Calculated properties

- Cd₂Hg₃Te₅ in I4̄m2, no. 119: DFT (r2SCAN) cell volume per atom 35.5 Å³ per atom
- BaSrPb₂Se₄ in P2/m, no. 10: optB88-vdW ΔEf -1.50 eV per atom
- Ag₂PtI₃Br in Amm2, no. 38: PET-OMat-S (machine-learned potential) frequency of the lowest Γ-point optical mode (negative values denote imaginary frequencies) -53.71 cm⁻¹
- Sc₄NiPt₂Cu in R3̄m, no. 166: DFT (r2SCAN) cell volume per atom 17.1 Å³ per atom
- Ag₇Cd in Fm3̄m, no. 225: SevenNet-0 (machine-learned potential) polycrystalline longitudinal sound velocity 3.319 km s⁻¹, transverse sound velocity vt of the polycrystalline aggregate 1.252 km s⁻¹, elastic Debye temperature θD 160.2 K
- N-Nb2O5 in C2/m, -1.5% biaxial strain in the (100) plane: PET-OMAD-S (machine-learned potential) strain energy 4.727 meV atom⁻¹, average of the two in-plane principal stresses (tension taken as positive) -3.578 GPa
- Ni₃Ga in I4/mmm, no. 139, uniaxial strain ε = +1.5% along [110]: optB86b-vdW average band velocity magnitude at EF 1.877 10⁵ m/s
- Cd₂Mn₂SSe₃ in P1, no. 1, +2.4% uniaxial deformation along [001], cell otherwise fixed: DFT-PBEsol effective mass of electrons 0.19 m_0
- Pd₅AuP in P4/mmm, no. 123: SCAN DOS within ~0.2 eV of EF 0.460 states/eV per atom
- C₄H₄N₂O₃ in P1̄, no. 2, under an applied pressure of 1.5 GPa: r²SCAN+D3(BJ) calculated electronic band gap 2.72 eV
- CeWO₄ in C2/c, no. 15: hybrid DFT (HSE06) net spin moment 0.33 μB per atom
- CsPdO6Br in P312, +1.5% biaxial strain in the (11-20) plane: DFT-PBEsol cell volume per atom 16.7 Å³ per atom